WSi<sub>2</sub> in I4/mmm, P trapped at a vacancy of W, P coordinated by 7 Si and 1 W, vacancy formation energy included, P referenced to P2 gas and removed W to elemental W
functional: PBEsol on rescaled r2SCAN geometries
remark: not checked against measurements; vacancy energies converge slowly with the cell's size in this crystal
dissolution energy neglecting zero-point vibrations: 3.67 eV
energy of dissolution (r2SCAN ZPVE included): 3.70 eV

amorphous In-Zn oxide (In:Zn = 1:3), O atom (neighbours Zn at 1.92 Å (which has 4 O), Zn at 1.94 Å (4 O), Zn at 1.95 Å (4 O), Zn at 2.19 Å (4 O)), defect-free, quenched sample 6, 1 eV broadening, energy scale calibrated to ZnO's measured peak
functional: r2SCAN with half a core hole
remark: such values missed their lab check; a learned potential made the glass
leading-edge position of the O K-edge XAS at σ<sub>abs</sub> = 0.25 Mb: 531.69 eV
spectral centroid E<sub>c</sub> of the oxygen K-edge absorption in the range 528 to 548 eV: 538.87 eV
position of the 1st of 3 absorption peaks at the O K edge: 537.0 eV
O K-edge photoabsorption peak location (no. 2 of 3): 539.3 eV
E<sub>peak</sub> (O K-edge absorption, peak 3 of 3): 543.5 eV

WC in P-6m2, vanadium interstitial
functional: RPBE on r2SCAN geometries
remark: not checked against measurements
E<sub>sol</sub>(V) vs. bulk V: 8.22 eV

amorphous GaZnO_x (Ga/Zn = 5/1), O atom (bonded to 3 Ga; 2.77 Å from the defect) at interstitial H (charge -1; as H on metal; nearest metals Ga at 1.6 Å, Ga at 1.7 Å, Ga at 2.8 Å, Ga at 3.0 Å and Ga at 3.1 Å)
functional: LAK on r2SCAN geometries
remark: such values missed their lab check; a learned potential made the glass; usually not the lowest form at this charge
¹⁷O quadrupolar coupling constant C_Q: 2.21 MHz

O transfer to the surface (MoOCl<sub>4</sub>* → MoCl<sub>4</sub>* + O*) on the Si-terminated (112) slab of tetragonal MoSi<sub>2</sub> with a preadsorbed I layer of 5.6 atoms nm⁻², slab cell with a surface area of 1.24 nm²
functional: harmonic transition-state theory on optB88-vdW//rev-vdW-DF2
remark: the same calculation in rev-vdW-DF2 missed its lab check on clean surfaces' barriers; the barrier may be too high, as the path starts above the reactants' lowest state; the surface itself rearranges; the layer rearranges into a higher form than its reference, and a lower one may exist; the search may have missed a lower arrangement of the layer; any barrier to entering the layer is left out; may be too fast, as any rise to the separated fragments isn't counted
log10 γ (reaction probability per gas-phase collision with the surface, no blocking by the layer, 300 °C): -6.5

elementary step Al(C<sub>2</sub>H<sub>5</sub>)F* + * → Al(C<sub>2</sub>H<sub>5</sub>)* + F* on NiAl(100) with Al termination
functional: harmonic transition-state theory on RPBE//rev-vdW-DF2
log10 of the forward rate constant in s⁻¹ at 200 °C: 9.4
log10 of the forward rate constant in s⁻¹ at 300 °C: 10.0
log10 of the forward rate constant in s⁻¹ at 400 °C: 10.5
log10 of the backward rate constant in site⁻¹ s⁻¹ at 300 °C and unit coverages: 5.1

polar orthorhombic (Pca21) HfO2 with Ca on 6.25% of the cation sites and compensating vacancies on 3.12% of the O sites, (111) film at -2% biaxial strain, one quasi-random Hf30Ca2O62 cell, uniform polarization reversal through the tetragonal structure
functional: GGA-PBEsol
remark: the same calculation in r2SCAN+rVV10 missed its lab check; the tetragonal structure is distorted; real films switch at far lower fields
intrinsic coercive field for forward switching, from the steepest slope of the energy path: 10.2 MV/cm
intrinsic coercive field from the maximum slope of the switching path, backward: 13.9 MV/cm

diamond cubic Si in Fd-3m, Cd on Si's site, net spin 1 μB at charge -1 and 0 μB at charge -2
functional: HISS
remark: this method missed its lab check
ε(-1/-2) − E<sub>v</sub>: 1.00 eV
E<sub>c</sub> − ε(-1/-2): 0.42 eV
lab value: Si (Fd-3m): defect level above the valence band = 0.55 eV (for Cd, double acceptor, (0/-), substitutional), defect level below the conduction band = 0.45 eV (for Cd, double acceptor, (-/--), substitutional)

gaseous GeH3(SMe), name: (methanethiolato)germane
functional: binary-encounter-Bethe (BEB) theory on G0W0 levels//ωB97X-D3(BJ)
remark: this method missed its lab check
peak total electron-impact ionisation cross-section: 12.1 Å²

α-cristobalite SiO2(101) with 4.9 single silanols per nm², band of the O-H stretch of hydrogen-bonded OH bonded to Hf and Si (one mode per cell) at the reacting site before the step O-HfBr3* + H2S → O-HfBr2(SH)* + HBr (earlier: HfBr4 binds at O-H and loses Br as HBr), 1.6 nm² cell
functional: GGA-PBEsol
remark: not checked against measurements
infrared intensity I<sub>⊥</sub> (per cell, field perpendicular to the surface plane): 5.8 km/mol

gaseous HfC10H27N3Si in the saturated vapor over solid Hf2(C6H15NSi)2(NMe2)4 (C6H15NSi has SMILES CC(C)(C)[Si](C)(C)[N-2]), molecular crystal, space group P21/c, Z = 2 in the primitive cell
functional: r2SCAN-D4//rev-vdW-DF2
remark: the same calculation in rev-vdW-DF2 missed its lab check on differences between like compounds; melting and decomposition are ignored; this method overstates metal-organics' vapor pressures, on average over tenfold
mol. frac. at temp. where VP is 1 Torr: 1.2e-31

HfZrO4 in Pc, C on O's site next to W on Hf's site, polar orthorhombic phase, Hf and Zr in alternate (001) planes, charge +1, spin 1/2, on the O site with 2 Hf and 1 Zr at a mean 2.11 Å, about C1 symmetry, nucleus: Zr with 6 O at 2.03 to 2.26 Å and 1 C at 2.36 Å, 2.36 Å from the atom with the most spin
functional: HSE06 hybrid DFT
remark: not checked against measurements; this charge is never the stable one
quadrupolar coupling constant of ⁹¹Zr: -28.6 MHz
EFG asymmetry parameter η: 0.30

monoclinic ZrO<sub>2</sub>, (Ta<sub>Zr</sub> + La<sub>Zr</sub>) complex, charge -1, spin 1/2, about C1 symmetry, nucleus: O with 1 Zr at 2.02 Å, 1 Ta at 2.03 Å and 1 La at 2.41 Å, 2.03 Å from the atom with the most spin
functional: r2SCAN on HSE06 geometries
C<sub>Q</sub>(¹⁷O): -1.81 MHz
Voronoi spin population of the atom: 0.030 electrons

Zr(OH)<sub>4</sub>(H<sub>2</sub>O)<sub>2</sub> + C<sub>4</sub>H<sub>4</sub>O<sub>4</sub> = Zr(C<sub>4</sub>H<sub>2</sub>O<sub>4</sub>)(OH)<sub>2</sub>(H<sub>2</sub>O)<sub>2</sub> + 2 H<sub>2</sub>O (aqueous), ligand, in any protonation state: maleate
functional: LC-ωPBE-D3(BJ)/SMD//B3LYP-D4 with no outer waters
remark: not checked against measurements, and ωB97M-V/SMD's mean absolute error on binding constants is 9.3 log units
decimal logarithm of the equilibrium constant K at 25 °C: 9.7

elementary step Zn(C<sub>2</sub>H<sub>5</sub>)<sub>2</sub>* → Zn(C<sub>2</sub>H<sub>5</sub>)* + C<sub>2</sub>H<sub>5</sub>* on the Ir(111) surface precovered by acetylacetonate (3.1 per nm²), 1.61 nm² cell, acac: acetylacetonate
functional: rev-vdW-DF2
remark: this method missed its lab check on clean surfaces' barriers; it may split as it lands; the layer has a lower arrangement that the search missed; the layer rearranges into a higher form than its reference, and a lower one may exist; the search may have missed a lower arrangement of the layer; getting through the layer probably has a higher barrier
forward activation barrier from the adsorbed reactant: 0.51 eV

rutile (TiO<sub>2</sub>), (H<sub>i</sub> + Al<sub>Ti</sub>) complex, charge +1, spin 1/2, about C1 symmetry, nucleus: O with 2 Ti at 1.86 to 2.06 Å and 1 Al at 1.90 Å, 2.66 Å from the atom with the most spin
functional: r2SCAN on HSE06 geometries
remark: in a test radical the isotropic part was over 25% off the all-electron value
¹⁷O Fermi contact term: -8.14 MHz
electron–nuclear dipolar coupling constant T for ¹⁷O (A∥ = A<sub>iso</sub> + 2T): -6.60 MHz